Simulation summary

compound, space group, system, theory, remark, result
"a-InGaZnO₄ (low density, 4.75 g/cc)", -, "In atom (with a share of the trapped electrons; neighbours O at 2.12, 2.17, 2.20 and 2.57 Å; nearest metal Ga at 2.95 Å; 1.68 Å from the defect) at an O vacancy (charge 0; the missing O was bonded to 1 In, 1 Ga and 1 Zn; nearest metals In at 1.7 Å, Ga at 1.7 Å, Zn at 2.4 Å, Ga at 3.0 Å and Zn at 3.7 Å)", HSE06 ΔSCF on r²SCAN geometries, not checked against measurements; a learned potential made the glass, In 3d XPS binding energy shift vs. the mean over In atoms in the defect-free film -0.14 eV
diamond cubic silicon, Fd3̄m, "interstitial aluminum atom (Alᵢ), charge +1, no free-carrier scattering, 1e20 defects/cm³, 300 K, relaxation-time approximation", r²SCAN + T-matrix and Boltzmann transport, this method missed its lab check on dopants that give free carriers, ν at 50% cumulative κL 1.8 THz; MFP below which phonons contribute 50% of the lattice thermal conductivity 1200 nm
amorphous SiO2 with 4.1 OH per nm², -, "reaction O-H* + Ru(EtCp)2 → O-Ru(EtCp)* + EtCpH (Ru(EtCp)2 = bis(ethylcyclopentadienyl)ruthenium) at a full inhibitor layer of (diethylamino)trimethylsilane (bound by SiMe3(NEt2) + H* → SiC3H9* + C4H11N; 2.8 per nm²), less one molecule per cell,, 1.45 nm² cell, gas at 10 Pa", transition-state theory on optB88-vdW//r²SCAN+rVV10, not checked against measurements; one patch of a glass that a learned potential made; the slab has a lower form; with estimated vibrations, Arrhenius activation energy of the reaction from the adsorbed state at 250 °C 2.27 eV; base-10 logarithm of the unimolecular rate constant from the adsorbed state in s⁻¹ at 250 °C -10.8; log10(k_−1/s⁻¹) for the reverse step at 250 °C 5.4; kB T² d ln k_des/dT for the gaseous product at 250 °C 1.15 eV; base-10 logarithm of the product desorption rate constant in s⁻¹ at 250 °C 6.7; log10 of the reactive uptake coefficient at 250 °C -19.6
HfO₂ (amorphous), -, "reaction Hf-O + H2O → Hf-OH + H-O of one molecule with one Hf-O bond, at one 2.48 Å bond picked as typical, with the attacked Hf bonded to 7 O, and the leaving O to 3 Hf at angles of 96° and 138° to the bond, in the product", r²SCAN+rVV10, a learned potential made the glass; other bonds change too; the search may have missed a lower form, Hf–O distance (attacked atom to leaving atom) 3.12 Å; distance from the molecule-derived O to the attacked Hf site 2.25 Å; O(molecule)–H(transferred) distance 3.07 Å; leaving O–transferred H separation 0.99 Å
surface reaction BH₂OH_ads → BHOH_ads + H_ads on single-crystal Ru(0001), -, -, harmonic transition-state theory on RPBE//rev-vdW-DF2, a bond is so stretched that an adsorbate may be little more than its pieces, "log10 kb (s⁻¹ per site, unit coverages) at 300 °C 8.7"
"Mo(110), with half a layer of O in threefold hollows (2×1)", -, "surface Mo atom (bonded to 2 O and 10 Mo, and to N of the adsorbate; 1.1 Å below the adsorbate-free surface's top heavy atom) beside reacted imidazole (split into C3H3N2 (on Mo) and H (on Mo)), coverage 0.89 per nm²", r²SCAN ΔSCF on r²SCAN+rVV10 geometries, "its lab check passed, but had no case like this; other products may be lower", "Mo 3d5/2 BE (vs. EF, one-point calibration to experiment) 228.38 eV; XPS chemical shift of Mo 3d5/2 from the substrate component 0.49 eV; initial-state component of the Mo 3d5/2 binding energy shift with respect to the substrate line 0.56 eV; final-state contribution to the Mo 3d5/2 core-level shift relative to the substrate peak -0.07 eV"